Computed values

Ga2AlPSb2 (P3m1)
functional: HISS
Hill-averaged shear modulus GH: 41.90 GPa
VRH-averaged elastic modulus E: 104.1 GPa
elastic constant C11: 126.0 GPa
elastic constant C12: 36.78 GPa
elastic constant C13: 33.57 GPa
elastic constant C33: 145.9 GPa

hexagonal Co5Cu (#189)
functional: PET-OMat-S (machine-learned potential)
Hill-averaged shear modulus GH: 82.64 GPa
VRH-averaged elastic modulus E: 214.7 GPa
elastic constant C11: 298.0 GPa
elastic constant C12: 138.4 GPa
elastic constant C13: 96.45 GPa
elastic constant C33: 341.5 GPa